Simulation summary

DFT (PBE) run on Heusler Ni2MgSn finished: formation enthalpy = -0.2 eV per atom
PET-OMat-S (machine-learned potential) run on Ta2NbC3 in C2/m, No. 12, C2/m order finished: formation enthalpy = -0.6 eV per atom
MACE-MPA-0 (machine-learned potential) run on HfTa3C2P2 in P3m1 finished: formation enthalpy = -0.6 eV per atom
MACE-MPA-0 (machine-learned potential) run on Cd2As2O7 in Fd-3m, No. 227 finished: formation enthalpy = -1.3 eV per atom
DFT (PBE) run on AuCuSn2 in P-3m1, No. 164 (remark: doubtful: it includes the strain energy of another functional's geometry) finished: formation enthalpy = 0.0 eV per atom
DFT (PBEsol) run on hexagonal WSi2 in P6422 finished: formation enthalpy = -0.4 eV per atom [measured: WSi2 (MoSi2-type, C11b, I4/mmm): formation enthalpy -92 kJ/mol (298 K)]
PET-OMat-S (machine-learned potential) run on HfZr3Si3Ge in Pm finished: formation enthalpy = -0.9 eV per atom
DFT (r2SCAN) run on ordered Na0.5Li0.5TaO3 in R3, No. 146 (remark: doubtful: it includes the strain energy of another functional's geometry) finished: formation enthalpy = -2.9 eV per atom
rSCAN run on ordered Mg0.5Cd0.5Te in I-42d, No. 122 (remark: doubtful: it includes the strain energy of another functional's geometry) finished: formation enthalpy = -0.8 eV per atom
DFT (r2SCAN) run on ordered Ta0.5Nb0.5P in Cm, No. 8 (remark: doubtful: it includes the strain energy of another functional's geometry) finished: formation enthalpy = -1.0 eV per atom
DFT (PBE) run on Sc5GaN6 in C2/m, No. 12 (remark: doubtful: it includes the strain energy of another functional's geometry) finished: formation enthalpy = -1.6 eV per atom
DFT (PBE) run on ordered Hf0.25Zr0.75S2 in P-4m2, No. 115 (remark: doubtful: it includes the strain energy of another functional's geometry) finished: formation enthalpy = -1.3 eV per atom
PET-OMAD-S (machine-learned potential) run on WMo2N3 in P-3m1 finished: formation enthalpy = -0.5 eV per atom
PET-OMat-S (machine-learned potential) run on Na4Cd2CS2 in P4/mmm, No. 123 finished: formation enthalpy = -0.1 eV per atom
DFT (PBE) run on CaTe3 in P4/mmm, No. 123 (remark: doubtful: it includes the strain energy of another functional's geometry) finished: formation enthalpy = -0.8 eV per atom
MACE-MPA-0 (machine-learned potential) run on Ge7Si in Cm finished: formation enthalpy = 0.0 eV per atom